HSE12s gives a PtPd2Au(11-20) slab in R-3m, #166 (11.1 Å thick) an electron work function of 4.90 eV.
DFT (PBEsol) predicts that RhPt in I4_1/amd, #141 has a calculated band gap E_g of 0.00 eV.
HSE12s predicts that the Zr(Ti) defect in TiS in P-6m2, #187 (site fraction 1/18) has a DOS within ~0.4 eV of E_F of 0.132 states/eV per atom.
r2SCAN+rVV10 gives a GeSi5(010) slab in P2/c, #13 (10.9 Å thick hydrogen-passivated film) (remark: doubtful: the cell's symmetry or starting geometry may have kept it from a lower structure) a valence band maximum below the vacuum level of 5.08 eV.